{"compound": "K2PaBr6", "space_group": "P21/c", "method": "r2SCAN+rVV10", "VBM offset between the two spin channels [eV]": 2.47, "fully spin-polarised energy range at the bottom of the conduction band [eV]": 0.44}
{"compound": "AuGa2Mg2", "space_group": "C2/m", "method": "r2SCAN", "DOS(E_F) (with SOC) [per eV per atom]": 0.29}
{"compound": "Pt2RuY3", "space_group": "P4/mmm", "method": "r2SCAN", "ρλ along the worst axis [×10⁻¹⁶ Ω m²]": 17.3}
{"compound": "LaPt2Zn2", "space_group": "P4/mmm", "method": "r2SCAN", "G [GPa]": 32.9, "Young's modulus (Y) [GPa]": 90.5, "Poisson's ratio": 0.37, "density [g cm⁻³]": 11.2, "modulus of hydrostatic compression [GPa]": 119, "A^U": 1.5}